Computed values

## H-terminated Si(111) surface, one H atop each top Si atom, after Br substitution of 7.8 H nm⁻², simulation cell with a 1.15 nm² cross-section parallel to the surface
r2SCAN+rVV10 results
back bonds broken per computational cell: 0.0